First-principles data

| Crystal | Symmetry | Theory | Result |
|---|---|---|---|
| rhombohedral CrBe4C3 | #166 | r²SCAN | density 3.52 g/cm³; energy above competing phases 64 meV/atom; cohesive energy 5.34 eV/atom; states at Fermi level 0.23 per eV per atom |
| orthorhombic Ca3GeSe4 | #31 | HSE06 | theoretical band gap 1.5 eV |
| orthorhombic NaCaIBr2 | #63 | DD-RSH-CAM with spin-orbit coupling | theoretical excess of the least direct gap over the band gap by DD-RSH-CAM 0.03 eV |
| hexagonal CaZnIn | #194 | r²SCAN | volume 24 Å³/atom |